With HSE06+D3, we obtain for C4S6 in #14 (-1% biaxial strain in the (010) plane) a theoretical Eg^dir of 2.543 eV, an elastic strain energy of 0.162 meV/atom and an average of the two in-plane principal stresses (tension taken as positive) of -0.075 GPa. With RPA@r2SCAN, we obtain for MnV4 in #87 an enthalpy of formation of -0.13 eV atom⁻¹. Calculations on Y3GaO in Pm-3m with HSE06 yield a DOS within ~0.2 eV of EF of 0.431 states/eV per atom. With PBEsol, we obtain for Ni3Pt2Fe3Mn2 in #123 (remark: not the ground state) a mass density of 11.46 g/cm^3, a nearest-neighbor distance averaged over all atoms of 2.518 Å, an a-axis lattice constant of 2.647 Å, a c of 17.45 Å and an average of the 12 shortest interatomic distances from the Pt site of 2.662 Å. With mTASK, we obtain for CsAlSe2O8 in P-3m1 (at 8 GPa) (remark: doubtful) a directional harmonic mean hole mass ⟨1/mh*⟩⁻¹ of 1.845 m₀. With r2SCAN, we obtain for CoMnTi6 in #139 (at 3 GPa) an a-axis lattice constant of 4.188 Å, a c of 13.43 Å, a mass density of 5.656 g/cm^3, a nearest-neighbor distance averaged over all atoms of 2.613 Å, a shortest center-to-vertex distance in the Mn coordination polyhedron of 2.551 Å and a maximum first-shell bond length around manganese of 2.551 Å. With HSE06, we obtain for SrBi2PbO6 in R3 (remark: doubtful: it includes the strain energy of another functional's geometry) an enthalpy of formation of -1.40 eV atom⁻¹. With r2SCAN, we obtain for NiNb7 in #229 a K0 of 178 GPa.